Computed values

At the r2SCAN level, tetragonal RuZn8Si7Sb16(100) surface (space group I-4) shows a surface energy γ of 0.7 J/m².

According to r2SCAN+rVV10, cubic Sn15VTe16(100) surface (space group Im-3m) has a surface energy γ of 0.4 J/m².

According to PBEsol, the (301) surface of LuPt2Si (space group Pnma) has a surface energy γ of 1.8 J/m².

According to r2SCAN, the (131) surface of Ti5Ir (space group Cmmm) has a surface energy γ of 2.0 J/m².

According to r2SCAN, tetragonal Sr2CuO4(001) surface (space group I4/mmm) has a surface energy γ of 0.6 J/m².

At the r2SCAN level, orthorhombic Y2Si(021) surface (space group Cmcm) shows a surface energy γ of 1.1 J/m².

According to r2SCAN+rVV10, the (11-20) surface of CaGa5 (space group P6/mmm) has a surface energy γ of 0.6 J/m².

At the r2SCAN+rVV10 level, Sillén X1 phase BaBiO2Br(130) surface shows a surface energy γ of 0.5 J/m².

According to r2SCAN+rVV10, the (10-11) surface of Y2ReAl3 (space group R-3m) has a surface energy γ of 1.7 J/m².

At the r2SCAN level, orthorhombic Sc3In5(001) surface (space group Cmmm) shows a surface energy γ of 1.0 J/m².

According to PBEsol, cubic W3Re(211) surface (space group Fm-3m) has a surface energy γ of 3.6 J/m².

At the r2SCAN level, orthorhombic W3CoB3(131) surface (space group Cmcm) (NM calculation) shows a surface energy γ of 3.4 J/m².

According to r2SCAN+rVV10, monoclinic SiC6P2H18Cl4(111) surface (space group P21/c) has a surface energy γ of 0.1 J/m².

At the r2SCAN level, the (001) surface of LiBa7W8O32 (space group I-4) shows a surface energy γ of 0.3 J/m².

According to r2SCAN, the (131) surface of SrBiO2(NO3) (space group Cm) has a surface energy γ of 0.5 J/m².

According to r2SCAN, monoclinic CaFe2I8(310) surface (space group C2/m) has a surface energy γ of 0.0 J/m².

According to r2SCAN, cubic Zr2TcRu(331) surface (space group Fm-3m) has a surface energy γ of 2.6 J/m².

At the r2SCAN level, the (110) surface of Hf3Zr2Si4 (space group P21/c) shows a surface energy γ of 2.1 J/m².

According to r2SCAN+rVV10, triclinic ordered Ba2SiTe2.5Se1.5(101) surface (space group P1) has a surface energy γ of 0.4 J/m².

According to r2SCAN, the (001) surface of Ir2ZnSi (space group P4/mmm) has a surface energy γ of 1.7 J/m².

At the r2SCAN level, rhombohedral ErCu4Be(10-17) surface (space group R3m) shows a surface energy γ of 1.9 J/m².

According to r2SCAN, orthorhombic PrNiGe2(131) surface (space group Cmcm) (NM calculation) has a surface energy γ of 1.1 J/m².

According to r2SCAN, orthorhombic CuSbTe(201) surface (space group Pnma) has a surface energy γ of 0.4 J/m².

At the r2SCAN level, hexagonal Ba3GaN3(10-12) surface (space group P63/m) shows a surface energy γ of 0.5 J/m².

At the r2SCAN level, triclinic TiNbSbO6(001) surface (space group P-1) (another cut of the same face) (remark: may be polar) shows a surface energy γ of 1.4 J/m².

According to r2SCAN, the (112) surface of AgCu2SbS4 (space group I-42m) has a surface energy γ of 0.3 J/m².

At the r2SCAN level, tetragonal Ti5VRh6(211) surface (space group P4/mmm) shows a surface energy γ of 2.3 J/m².

According to r2SCAN, orthorhombic Er2Au(102) surface (space group Pnma) has a surface energy γ of 1.3 J/m².

According to r2SCAN, the (100) surface of RhPS (space group P213) has a surface energy γ of 1.3 J/m².

According to r2SCAN, hexagonal YHf2N3(10-14) surface (space group P63/mmc) has a surface energy γ of 1.8 J/m².

According to r2SCAN, tetragonal La2MgRh4Ge3(112) surface (space group P-4m2) has a surface energy γ of 1.2 J/m².

According to r2SCAN, trigonal NdHfSbO6(10-11) surface (space group P312) has a surface energy γ of 1.1 J/m².